Relaxed structures from a DFT study of the step TiCl4 → TiCl3* + Cl* on bare Rh(111)

They can include metastable forms, forms that only their symmetry keeps from distorting, and reference structures, such as a clean host or a free molecule. Many lattices were held, and may come from another functional. Learned potentials proposed many of the starting structures, and made any amorphous part.

A slab (4 Cl, 64 Rh and 1 Ti atoms), relaxed in r2SCAN+rVV10 with the first 32 atoms held:
69
Lattice="10.7142 0 0 -5.3571 9.2788 0 0 0 20" pbc="T T F"
Rh 0 1.546 4.75
Rh 2.679 1.546 4.75
Rh 5.357 1.546 4.75
Rh 8.036 1.546 4.75
Rh -1.339 3.866 4.75
Rh 1.339 3.866 4.75
Rh 4.018 3.866 4.75
Rh 6.696 3.866 4.75
Rh -2.679 6.186 4.75
Rh 0 6.186 4.75
Rh 2.679 6.186 4.75
Rh 5.357 6.186 4.75
Rh -4.018 8.506 4.75
Rh -1.339 8.506 4.75
Rh 1.339 8.506 4.75
Rh 4.018 8.506 4.75
Rh 1.339 0.773 6.937
Rh 4.018 0.773 6.937
Rh 6.696 0.773 6.937
Rh 9.375 0.773 6.937
Rh 0 3.093 6.937
Rh 2.679 3.093 6.937
Rh 5.357 3.093 6.937
Rh 8.036 3.093 6.937
Rh -1.339 5.413 6.937
Rh 1.339 5.413 6.937
Rh 4.018 5.413 6.937
Rh 6.696 5.413 6.937
Rh -2.679 7.732 6.937
Rh 0 7.732 6.937
Rh 2.679 7.732 6.937
Rh 5.357 7.732 6.937
Rh 2.678 0.004 9.077
Rh 5.362 0.016 9.111
Rh 8.029 0.01 9.099
Rh 10.704 -0.001 9.084
Rh 1.336 2.323 9.092
Rh 4.031 2.34 9.131
Rh 6.697 2.315 9.139
Rh 9.36 2.32 9.1
Rh -0.009 4.637 9.086
Rh 2.686 4.642 9.089
Rh 5.353 4.634 9.081
Rh 8.034 4.63 9.079
Rh 6.678 6.943 9.121
Rh -1.346 6.96 9.09
Rh 1.353 6.958 9.114
Rh 4.015 6.959 9.092
Rh 0.03 1.546 11.24
Rh 2.649 1.538 11.236
Rh 1.297 3.859 11.243
Rh -4.01 8.506 11.242
Rh -1.352 8.492 11.241
Rh 1.324 8.494 11.241
Rh 4.026 8.516 11.237
Rh -1.33 3.888 11.25
Rh 3.989 3.854 11.278
Rh 6.716 3.899 11.322
Rh -2.674 6.192 11.26
Rh -0.02 6.189 11.25
Rh 2.62 6.215 11.286
Rh 5.395 6.207 11.293
Rh 5.309 1.515 11.367
Rh 8.09 1.52 11.375
Cl 3.957 5.47 13.122
Ti 6.859 2.881 13.36
Cl 8.586 1.366 13.737
Cl 4.96 1.633 13.781
Cl 7.146 4.488 14.857

A slab (4 Cl, 64 Rh and 1 Ti atoms), relaxed in rev-vdW-DF2 with the first 32 atoms held:
69
Lattice="10.7142 0 0 -5.3571 9.2788 0 0 0 20" pbc="T T F"
Rh 0 1.546 4.75
Rh 2.679 1.546 4.75
Rh 5.357 1.546 4.75
Rh 8.036 1.546 4.75
Rh -1.339 3.866 4.75
Rh 1.339 3.866 4.75
Rh 4.018 3.866 4.75
Rh 6.696 3.866 4.75
Rh -2.679 6.186 4.75
Rh 0 6.186 4.75
Rh 2.679 6.186 4.75
Rh 5.357 6.186 4.75
Rh -4.018 8.506 4.75
Rh -1.339 8.506 4.75
Rh 1.339 8.506 4.75
Rh 4.018 8.506 4.75
Rh 1.339 0.773 6.937
Rh 4.018 0.773 6.937
Rh 6.696 0.773 6.937
Rh 9.375 0.773 6.937
Rh 0 3.093 6.937
Rh 2.679 3.093 6.937
Rh 5.357 3.093 6.937
Rh 8.036 3.093 6.937
Rh -1.339 5.413 6.937
Rh 1.339 5.413 6.937
Rh 4.018 5.413 6.937
Rh 6.696 5.413 6.937
Rh -2.679 7.732 6.937
Rh 0 7.732 6.937
Rh 2.679 7.732 6.937
Rh 5.357 7.732 6.937
Rh 2.676 0.004 9.093
Rh 5.36 0.017 9.122
Rh 8.029 0.011 9.11
Rh 10.705 0.001 9.096
Rh 1.334 2.324 9.102
Rh 4.027 2.336 9.141
Rh 6.695 2.317 9.147
Rh 9.361 2.321 9.114
Rh -0.01 4.639 9.098
Rh 2.682 4.641 9.102
Rh 5.35 4.636 9.094
Rh 8.032 4.633 9.094
Rh 6.679 6.948 9.129
Rh -1.346 6.961 9.101
Rh 1.349 6.958 9.123
Rh 4.013 6.96 9.103
Rh 0.025 1.547 11.259
Rh 2.648 1.539 11.258
Rh -1.337 3.888 11.272
Rh 1.298 3.861 11.263
Rh 3.989 3.854 11.293
Rh 6.711 3.902 11.333
Rh -2.676 6.193 11.277
Rh -0.021 6.189 11.269
Rh 2.62 6.215 11.301
Rh 5.39 6.209 11.308
Rh -4.012 8.508 11.264
Rh -1.352 8.494 11.261
Rh 1.324 8.499 11.258
Rh 4.024 8.516 11.255
Rh 5.311 1.519 11.381
Rh 8.083 1.524 11.389
Cl 3.96 5.471 13.145
Ti 6.863 2.874 13.396
Cl 8.585 1.355 13.764
Cl 4.955 1.64 13.805
Cl 7.139 4.484 14.897

A slab (4 Cl, 64 Rh and 1 Ti atoms), relaxed in PBEsol with the first 32 atoms held:
69
Lattice="10.7142 0 0 -5.3571 9.2788 0 0 0 20" pbc="T T F"
Rh 0 1.546 4.75
Rh 2.679 1.546 4.75
Rh 5.357 1.546 4.75
Rh 8.036 1.546 4.75
Rh -1.339 3.866 4.75
Rh 1.339 3.866 4.75
Rh 4.018 3.866 4.75
Rh 6.696 3.866 4.75
Rh -2.679 6.186 4.75
Rh 0 6.186 4.75
Rh 2.679 6.186 4.75
Rh 5.357 6.186 4.75
Rh -4.018 8.506 4.75
Rh -1.339 8.506 4.75
Rh 1.339 8.506 4.75
Rh 4.018 8.506 4.75
Rh 1.339 0.773 6.937
Rh 4.018 0.773 6.937
Rh 6.696 0.773 6.937
Rh 9.375 0.773 6.937
Rh 0 3.093 6.937
Rh 2.679 3.093 6.937
Rh 5.357 3.093 6.937
Rh 8.036 3.093 6.937
Rh -1.339 5.413 6.937
Rh 1.339 5.413 6.937
Rh 4.018 5.413 6.937
Rh 6.696 5.413 6.937
Rh -2.679 7.732 6.937
Rh 0 7.732 6.937
Rh 2.679 7.732 6.937
Rh 5.357 7.732 6.937
Rh 2.676 0.004 9.062
Rh 5.36 0.016 9.089
Rh 8.026 0.014 9.084
Rh 10.703 0 9.067
Rh 1.334 2.323 9.072
Rh 4.028 2.338 9.11
Rh 6.693 2.315 9.114
Rh 9.359 2.321 9.084
Rh -0.011 4.638 9.068
Rh 2.683 4.642 9.072
Rh 5.348 4.635 9.067
Rh 8.035 4.632 9.062
Rh 6.678 6.947 9.095
Rh -1.347 6.962 9.07
Rh 1.35 6.958 9.091
Rh 4.013 6.96 9.074
Rh 0.028 1.544 11.201
Rh 2.643 1.539 11.198
Rh -1.334 3.891 11.211
Rh 1.297 3.858 11.201
Rh 3.988 3.855 11.246
Rh -2.676 6.192 11.214
Rh -0.023 6.189 11.206
Rh 2.617 6.215 11.244
Rh -4.014 8.506 11.201
Rh -1.358 8.487 11.201
Rh 1.32 8.49 11.2
Rh 4.025 8.517 11.199
Rh 5.306 1.516 11.321
Rh 8.087 1.52 11.323
Rh 6.715 3.904 11.268
Rh 5.39 6.209 11.25
Cl 3.966 5.467 13.026
Ti 6.777 2.819 13.3
Cl 8.588 1.44 13.657
Cl 4.927 1.51 13.685
Cl 6.894 4.334 14.899
